First-principles data

[r2SCAN with HSE06 band edges] zinc-blende aluminium arsenide, O-on-As substitution (OAs): acceptor level (0/−) above E_v = 1.51 eV, acceptor level (0/−) below E_c = 0.58 eV
[r2SCAN] D03 Ta3W, neutral Ta monovacancy (VTa), Wyckoff 4a, (x, y, z) = (0, 0, 0), Ta-rich chemical potentials: formation enthalpy = 2.81 eV
[HSE06] zinc-blende cadmium(II) telluride in F-43m, Zn_{i} migration, q = +2: 3D migration barrier = 0.80 eV
[HSE06] orthorhombic HfZrO4 (hafnium zirconate) in Cmmm, Si-on-Zr substitution (SiZr): transition level (4+/+) above E_v = 0.72 eV, transition level (4+/+) below E_c = 4.58 eV, donor level (+/0) above E_v = 0.75 eV, donor level (+/0) below E_c = 4.56 eV